tetragonal tantalum disilicide [I4/mmm, no. 139] by PBEsol => near-Fermi-level density of states (DOS, window half-width ≈ 0.2 eV) 0.279 states/eV per atom
tetragonal tantalum titanium vanadium carbide Ta₃TiVC₅ [I4mm, no. 107] by PBE => near-Fermi-level density of states (DOS, window half-width ≈ 0.2 eV) 0.407 states/eV per atom